Compound; Space group; Theory; Result
SrNi4P6; C2/c, #15; r2SCAN; "mean atoms-in-molecules (AIM) charge on Sr 1.38 e; mean atoms-in-molecules (AIM) charge on Ni 0.05 e; mean atoms-in-molecules (AIM) charge on P -0.27 e"
MgZrMo; P4/nmm, #129; r2SCAN; "mean atoms-in-molecules (AIM) charge on Mg 0.45 e; mean atoms-in-molecules (AIM) charge on Zr 0.29 e; mean atoms-in-molecules (AIM) charge on Mo -0.75 e"